According to SG4, Ag8In3Sn (R3m) (remark: doubtful: the k-mesh, or the interpolation on it, may be too coarse) has a density of states within about 0.4 eV of the Fermi level of 0.330 states/eV per atom. At the HSE06+D3(BJ) level, ErSBr (Pmmn) shows a computed band gap of 3.4 eV.